Computed values

- intermediate of the gas-phase silylation Rh(hfac)(CO)2 + Si2H6 → Rh(SiH3)(CO)2 + SiH3OC(CF3)(CHC(CF3)(O)), singlet, whose only reacting bonds are the old Rh-O and the new Rh-Si; hfac: hexafluoroacetylacetonate: ωB97X-D3(BJ) Si-O bond distance (bond that forms during the reaction) 2.99 Å, Mayer bond order (MBO) of the Si–O bond created during the reaction 0.00
- first intermediate in the aqueous cleavage of the Si-O bond of Si(OSiH3)(OH)2-OSiH3 (a cluster model of SiO2) by acid hydrolysis with H3O⁺, 3 further explicit waters, etchant at 1 mol/L, associative path; at this point: adduct: B3LYP-D4/C-PCM Si–O distance to the leaving group 1.699 Å
- second saddle point along the reaction coordinate for Si–O cleavage by H2PO4⁻ in water (SiO2 modeled as a Si(OH)3-OSi(OH)3 cluster), 3 further explicit waters, etchant at 1 mol/L, associative path; at this point: Si-O breaks and H transfer: B3LYP-D4/C-PCM Si–O distance to the leaving group 1.913 Å, imaginary-mode frequency νi (magnitude) 608 1/cm
- first intermediate in the aqueous cleavage of the Si-O bond of Si(OSiH3)3-OSiH3 (a cluster model of SiO2) by acid hydrolysis with H3O⁺, 3 further explicit waters, etchant at 1 mol/L, associative path; at this point: adduct: B3LYP-D4/C-PCM Si–O distance to the leaving group 1.645 Å
- fourth transition state in the aqueous cleavage of the Si-O bond of SiF3-OB(OH)2 (a cluster model of borosilicate glass) by acid hydrolysis with H3O⁺, 3 further explicit waters, etchant at 1 mol/L, associative path; at this point: Si-O breaks and H transfer: B3LYP-D4/C-PCM Si–O distance to the leaving group 2.652 Å, imaginary-mode frequency νi (magnitude) 372 1/cm
- first transition state for Si–O bond cleavage in Si(OH)2F-OSiH3 (SiO2 cluster model) by H2SO4 in water, 3 further explicit waters, etchant at 1 mol/L, its parts already together, associative path; at this point: Si-O forms: B3LYP-D4/C-PCM Si–O distance to the leaving group 1.618 Å, imaginary-mode frequency νi (magnitude) 110 1/cm, forming Si–O bond distance 2.229 Å, angle of the bond being formed to the leaving-group bond 82 °
- the first transition state in the aqueous cleavage of the Si-O bond of Si(NH2)2(OH)-OSiH3 (a cluster model of silicon oxynitride) by F⁻, 3 further explicit waters, etchant at 1 mol/L, associative path; at this point: Si-F forms: B3LYP-D4/C-PCM Si–O distance to the leaving group 1.663 Å, imaginary-mode frequency νi (magnitude) 132 1/cm, forming Si–F bond distance 2.433 Å, angle of the bond being formed to the leaving-group bond 177 °
- first transition state for Si-O bond cleavage by HF with H3O⁺ in the SiO2 cluster model Si(OSiH3)2Cl-OSiH3 in water, 3 further explicit waters, etchant at 1 mol/L, its parts already together, associative path; at this point: Si-F forms and H transfer: B3LYP-D4/C-PCM Si–O distance to the leaving group 1.617 Å, imaginary-mode frequency νi (magnitude) 212 1/cm, forming Si–F bond distance 2.153 Å, angle of the bond being formed to the leaving-group bond 82 °
- transition state in the aqueous cleavage of the Si-O bond of Si(CH3)3-OSiH3 (a cluster model of a low-k organosilicate) by water, 3 further explicit waters, in pure water, direct path with no adduct; at this point: Si-O forms, Si-O breaks and 4 H transfers: B3LYP-D4/C-PCM Si–O distance to the leaving group 3.004 Å, imaginary-mode frequency νi (magnitude) 77 1/cm, forming Si–O bond distance 1.819 Å, angle of the bond being formed to the leaving-group bond 167 °
- transition state for Si(OCH3)3(CH2CH2CH3) + Si(OH)(OSiH3)3 → Si(OCH3)2(CH2CH2CH3)(OSi(OSiH3)3) + CH3OH in the gas phase, singlet path; second reactant: a molecular model of a lone silanol; surface modeled: silica: ωB97X-D3(BJ) breaking Si–O bond length 1.78 Å, Si-O Mayer bond order (breaking bond) 0.85, breaking H–O bond length 1.27 Å, H-O Mayer bond order (breaking bond) 0.34, forming Si–O bond length 1.99 Å, Mayer bond order of the developing silicon–oxygen bond 0.62
- first transition state in the aqueous cleavage of the Si-O bond of Si(OH)3-OB(OH)3⁻ (a cluster model of borosilicate glass) by H3PO4, 3 further explicit waters, etchant at 1 mol/L, associative path; at this point: Si-O forms: B3LYP-D4/C-PCM Si–O distance to the leaving group 1.645 Å, imaginary-mode frequency νi (magnitude) 145 1/cm, forming Si–O bond distance 2.198 Å, angle of the bond being formed to the leaving-group bond 85 °
- fourth transition state in the aqueous cleavage of the Si-O bond of Si(OSiH3)2(OH)-OSiH3 (a cluster model of SiO2) by water, 3 further explicit waters, in pure water, associative path; at this point: Si-O breaks: B3LYP-D4/C-PCM Si–O distance to the leaving group 2.301 Å, imaginary-mode frequency νi (magnitude) 123 1/cm